As measured, Mg0.5Zn0.5O (alloy) has a band gap of 4.5 eV (film, metastable solid solution). According to PBE, ordered Mg<sub>0.5</sub>Zn<sub>0.5</sub>O (R-3m) (+2.4% in-plane biaxial strain, (0001)-oriented (pseudocubic {111})) has a computed widest gap near the Fermi level of 2.469 eV and a computed gap between filled and empty levels of 2.469 eV. According to PBEsol, the (11-20) face of iron(II) selenide (P6<sub>3</sub>/mmc) (7.4 Å thick film) has a spin polarisation near the Fermi level of -41.25 % and a largest spin moment on one atom of 1.018 μB. At the LDA level, ordered In<sub>0.25</sub>Ga<sub>0.5</sub>Al<sub>0.25</sub>Sb<sub>0.5</sub>As<sub>0.5</sub> (Cm) shows an energy of mixing from InGa2AlSb4 and InGa2AlAs4 in the Cm structure of 11.30 meV/atom. According to PBE, YScIn2N4 (Pmm2) (remark: doubtful) has a hole mass (harmonic mean over directions) of 0.690 m_e. According to PBEsol, a neutral missing N atom (VN) (site 1 of 4) in AlB<sub>5</sub>N<sub>6</sub> (R3) (48-atom supercell, referenced to the pure elements) has a defect formation energy of 7.11 eV. According to r2SCAN, a Ge dopant on an As site (GeAs) in chalcopyrite magnesium silicon arsenide (I-42d) (1 of 16 replaced) has a lattice constant a of 5.922 Å, a lattice constant c of 10.71 Å, a mean distance from the doped site to its 4 nearest neighbours of 2.531 Å and a change in volume per atom of 0.467 %. According to HSE06@PBE, the (111) face of antifluorite potassium selenide (8.6 Å thick film) has a computed smallest direct gap of 2.998 eV. According to r2SCAN+D3(BJ), a two-dimensional crystal of Sb<sub>3</sub>GaSeS<sub>3</sub>Te<sub>2</sub> (Cm) (2 ML) (remark: doubtful: the gap is so narrow that the bands may be inverted) has a hole mass (harmonic mean over directions) of 0.575 m_e. At the HSE06@PBE level, a sheet of BiSbTe3 (C2/m) (1 layer) shows an electron affinity of 4.14 eV. At the r2SCAN+D3(BJ) level, a two-dimensional crystal of Bi<sub>2</sub>Te<sub>2</sub>Se (R-3m) (2 ML) shows an ionization energy of 5.21 eV. At the PBE level, a neutral missing W atom (VW) in WSSe (P-3m1) (24-atom supercell, referenced to the pure elements) (remark: doubtful: it includes the strain energy of another functional's geometry) shows a defect formation energy of 5.03 eV. According to PBEsol, a neutral In-on-As antisite (next to 3 Ga and 1 In) in InGaAs2 (P3m1) (36-atom cell) has a mean outward shift of the defect site's first shell of neighbours of 0.112 Å and a largest shift of a host atom of 0.149 Å. At the r2SCAN level, a neutral N interstitial in InAlN2 (P3m1) (36-atom cell) shows a largest shift of a host atom of 0.649 Å. According to PET-OMat-S (machine-learned potential), the (001) surface of SnSi2O6 (C2/c) (7.7 Å film) has a surface energy of 1.70 J/m2. According to PET-MAD-S 1.6+D3(BJ) (machine-learned potential), a two-dimensional crystal of ordered SnS<sub>1.5</sub>Se<sub>0.5</sub> (Cm) (3 ML) has a cleavage energy of 0.31 J/m2. At the HSEsol level, ordered Ba<sub>0.5</sub>Sr<sub>0.5</sub>Hf<sub>0.5</sub>Zr<sub>0.5</sub>O<sub>3</sub> (Pmmm) shows a computed band gap of 4.79 eV. According to SevenNet-0 (machine-learned potential), Ag<sub>3</sub>InBi<sub>2</sub>O<sub>6</sub> (C2/m) has a volume of 17.7 Å³/atom. According to PBE, N substituting for O (4-fold site) in InAlO3 (R32) (4.17% N) has a lattice constant a of 5.255 Å, a lattice constant c of 13.77 Å, a mean distance from the doped site to its 4 nearest neighbours of 2.072 Å and a change in volume per atom of 0.497 %. At the Stillinger-Weber (force field) level, ordered Cd<sub>0.4</sub>Zn<sub>0.6</sub>S<sub>0.8</sub>Te<sub>0.2</sub> (R3m) shows a lowest optical phonon at the zone centre (negative if imaginary) of 41.63 cm⁻¹. According to PBEsol, Sn substituting for Sb (site 1 of 3) in a sheet of BiSb3Se2Te4 (1 in 6) (remark: doubtful: the moment doesn't fit the electron count, so bands are partly filled on this k-mesh) has a net spin moment of the cell of 0.566 μB and a largest spin moment on one atom of 0.067 μB. According to PBEsol, a neutral missing Zn atom (VZn) in Sr<sub>3</sub>Zn<sub>4</sub>Sb<sub>4</sub> (C2/m) (33-atom supercell) has a density of states within about 0.4 eV of the Fermi level of 0.326 states/eV per atom. According to PBE, the (001) face of rock salt indium monotelluride (12.6 Å thick film) has a surface energy of 0.15 J/m2. At the r2SCAN level, the (111) face of NiAg<sub>3</sub> (Pm-3m) (6.8 Å thick film) (remark: doubtful) shows a density of states within about 0.2 eV of the Fermi level of 0.470 states/eV per atom. According to vdW-DF2, a sheet of VSnS2Se2 (C2/m) (2 layers) has a net moment of 0.15 μB/atom.